{"compound": "(110) Al₂CuPt₂Ti surface", "space_group": "P2/m, No. 10", "system": "11.3 Å slab", "method": "HSEsol", "remark": "doubtful: it includes the strain energy of another functional's geometry", "surface energy [J/m²]": 0.88}
{"compound": "RuCu5", "space_group": "C2/m", "system": "(100) surface, 3.8 Å film", "method": "r2SCAN meta-GGA", "surface energy [J/m²]": 1.84}
{"compound": "(101̄0) CoGeNi surface", "space_group": "P6̄2m, No. 189", "system": "22.8 Å slab", "method": "DFT (PBEsol)", "remark": "doubtful", "surface energy [J/m²]": 2.04}
{"compound": "ZrPd2O6", "space_group": "P-31m", "system": "(11-20) surface, 10.2 Å film", "method": "SevenNet-l3i5 (machine-learned potential)", "surface energy [J/m²]": 1.11}
{"compound": "LiLa2O3H", "space_group": "Immm", "system": "(010) surface, 5.6 Å film", "method": "MACE-MPA-0 (machine-learned potential)", "surface energy [J/m²]": 0.98}
{"compound": "(100) CdPb₄S₅ surface", "space_group": "Immm, No. 71", "system": "8.2 Å slab", "method": "HSE06 hybrid DFT", "surface energy [J/m²]": 0.25}
{"compound": "NaAlH4", "space_group": "I41/a", "system": "(101) surface, 9.0 Å film", "method": "r²SCAN+D3(BJ)-ATM", "surface energy [J/m²]": 0.33}
{"compound": "(111) L12 Rh₃Ta surface", "space_group": "Pm3̄m, No. 221", "system": "8.9 Å slab", "method": "vdW-DF3-opt1", "remark": "doubtful: it includes the strain energy of another functional's geometry", "surface energy [J/m²]": 2.79}
{"compound": "(110) ordered Mg₀.₈Zn₀.₂Y surface", "space_group": "P4/mmm, No. 123", "system": "10.3 Å slab", "method": "HSE06 hybrid DFT", "remark": "doubtful: it includes the strain energy of another functional's geometry", "surface energy [J/m²]": 1.06}
{"compound": "(010) In₃IrRh₂ surface", "space_group": "Cmmm, No. 65", "system": "13.1 Å slab", "method": "HSE06 hybrid DFT", "remark": "doubtful: it includes the strain energy of another functional's geometry", "surface energy [J/m²]": 1.43}
{"compound": "(110) Cu₃NiSc₄ surface", "space_group": "P4/mmm, No. 123", "system": "4.5 Å slab", "method": "HISS", "remark": "doubtful: it includes the strain energy of another functional's geometry", "surface energy [J/m²]": 1.31}
{"compound": "(0001) Au₆Bi₂Ge surface", "space_group": "P3̄m1, No. 164", "system": "5.8 Å slab", "method": "DFT (PBEsol)", "surface energy [J/m²]": 0.70}
{"compound": "(100) Au₆CaLa₅ surface", "space_group": "Immm, No. 71", "system": "7.9 Å slab", "method": "MS1", "remark": "doubtful: it includes the strain energy of another functional's geometry", "surface energy [J/m²]": 0.75}
{"compound": "(112̄0) PdS₂V surface", "space_group": "P6̄m2, No. 187", "system": "4.6 Å slab", "method": "r²SCAN+SOC", "remark": "doubtful: it includes the strain energy of another functional's geometry", "surface energy [J/m²]": 1.10}
{"compound": "(100) AgCd₂GaSe₄ surface", "space_group": "I4̄2m, No. 121", "system": "6.0 Å slab", "method": "DFT (PBEsol)", "surface energy [J/m²]": 0.55}
{"compound": "(100) BeCd₄Te₅ surface", "space_group": "Imm2, No. 44", "system": "4.4 Å slab", "method": "SevenNet-l3i5 (machine-learned potential)", "surface energy [J/m²]": 0.15}
{"compound": "La3Ag4Sn2Ge2", "space_group": "C2/m", "system": "(110) surface, 6.5 Å film", "method": "r2SCAN meta-GGA", "surface energy [J/m²]": 1.05}
{"compound": "Pd7In3", "space_group": "C2/m", "system": "(110) surface, 7.8 Å film", "method": "DFT (PBEsol)", "surface energy [J/m²]": 1.62}
{"compound": "(112̄0) CuIrSrZn surface", "space_group": "R3m, No. 160", "system": "6.4 Å slab", "method": "DFT (PBEsol)", "surface energy [J/m²]": 1.20}
{"compound": "(110) beta-Ni₂O₇P₂ surface", "system": "5.0 Å slab", "method": "HSE06 hybrid DFT", "remark": "not the ground state", "surface energy [J/m²]": 0.56}
{"compound": "(110) CaPdY₂ surface", "space_group": "P4/mmm, No. 123", "system": "10.0 Å slab", "method": "DFT-LDA", "remark": "doubtful: it includes the strain energy of another functional's geometry", "surface energy [J/m²]": 0.87}
{"compound": "(100) ordered Hf₀.₈Zr₀.₂C surface", "space_group": "I4/m, No. 87", "system": "14.6 Å slab", "method": "DFT (PBEsol)", "surface energy [J/m²]": 2.66}
{"compound": "(001) CaInNSr surface", "space_group": "Cmcm, No. 63", "system": "9.9 Å slab", "method": "r²SCAN+SOC", "remark": "doubtful: it includes the strain energy of another functional's geometry", "surface energy [J/m²]": 0.67}
{"compound": "(112̄0) F₆LiRbRu surface", "space_group": "P312, No. 149", "system": "7.9 Å slab", "method": "r2SCAN meta-GGA", "surface energy [J/m²]": 0.76}